Relaxed structures from a DFT study of the reaction AlH3(N(CH3)3)* → AlH2(N(CH3)3)* + H* on Al-terminated γ-TiAl(110) precovered with 8.8 Cl per nm²

They can include metastable forms and reference structures, such as a clean host or a free molecule. Learned potentials proposed many of the starting structures, and made any amorphous part.

A slab (Al48Cl12Ti36), relaxed in rev-vdW-DF2 with the first 48 atoms held:
96
Lattice="12.1905 0 0 -4.0635 11.2331 0 0 0 27.5" pbc="T T F"
Al 0 1.404 6
Al 4.064 1.404 6
Al 8.127 1.404 6
Al 0 4.212 6
Al 4.064 4.212 6
Al 8.127 4.212 6
Al 0 7.021 6
Al 4.064 7.021 6
Al 8.127 7.021 6
Al 0 9.829 6
Al 4.064 9.829 6
Al 8.127 9.829 6
Ti 2.032 0 7.404
Ti 6.095 0 7.404
Ti 10.159 0 7.404
Ti 2.032 2.808 7.404
Ti 6.095 2.808 7.404
Ti 10.159 2.808 7.404
Ti -2.032 5.617 7.404
Ti 2.032 5.617 7.404
Ti 6.095 5.617 7.404
Ti -2.032 8.425 7.404
Ti 2.032 8.425 7.404
Ti 6.095 8.425 7.404
Al 0 1.404 8.808
Al 4.064 1.404 8.808
Al 8.127 1.404 8.808
Al 0 4.212 8.808
Al 4.064 4.212 8.808
Al 8.127 4.212 8.808
Al 0 7.021 8.808
Al 4.064 7.021 8.808
Al 8.127 7.021 8.808
Al 0 9.829 8.808
Al 4.064 9.829 8.808
Al 8.127 9.829 8.808
Ti 2.032 0 10.212
Ti 6.095 0 10.212
Ti 10.159 0 10.212
Ti 2.032 2.808 10.212
Ti 6.095 2.808 10.212
Ti 10.159 2.808 10.212
Ti -2.032 5.617 10.212
Ti 2.032 5.617 10.212
Ti 6.095 5.617 10.212
Ti -2.032 8.425 10.212
Ti 2.032 8.425 10.212
Ti 6.095 8.425 10.212
Al 4.065 9.827 11.541
Al 8.115 1.436 11.559
Al 4.063 4.162 11.623
Al 8.116 4.233 11.59
Al 4.081 6.999 11.55
Al 8.11 7.04 11.606
Al 0.028 1.414 11.732
Al 4.063 1.379 11.674
Al -0.008 4.226 11.744
Al 0.029 9.762 11.699
Al 8.141 9.889 11.665
Al 0.023 7.004 11.758
Ti 10 0.062 12.923
Ti 6.028 5.615 12.916
Ti 6.053 8.459 12.863
Ti 2.13 11.209 12.908
Ti 6.132 2.817 13.022
Ti 2.221 5.617 13.008
Ti 2.201 8.348 13.029
Ti 2.055 2.786 13.059
Ti 10.028 2.825 13.056
Ti 10.045 5.645 13.064
Ti -2.209 8.42 13.105
Ti -1.898 11.138 13.132
Al 7.954 1.381 14.432
Al 8.031 4.231 14.433
Al 7.83 7.038 14.411
Al 4.116 9.82 14.395
Al 7.694 9.79 14.428
Al 4.29 7.037 14.47
Al 4.783 1.401 14.751
Al 0.873 9.865 14.799
Al -0.729 3.994 14.863
Al 4.99 4.242 14.95
Cl 1.637 4.352 15.044
Cl 2.345 1.387 15.102
Cl -1.475 9.507 15.181
Cl -1.055 6.262 15.337
Al 1.394 7.252 15.258
Al 10.506 1.45 15.455
Cl 7.921 5.644 16.381
Cl 4.471 8.596 16.384
Cl 7.695 10.952 16.451
Cl 4.999 0.079 16.697
Cl 8.58 1.268 16.755
Cl -0.749 3.075 16.965
Cl 4.486 4.106 17.037
Cl 1.503 6.935 17.367
